Computed values

According to HISS, N on Si's site near the interface of pseudomorphic Si0.5Ge0.5 on Si(001) (3.1 Å into the Si from interface 1) (remark: one site in one model; the same calculation in HSE06 missed its lab check) has a thermodynamic charge transition level ε(0/-1) referenced to the Si0.5Ge0.5 valence band maximum of 0.65 eV.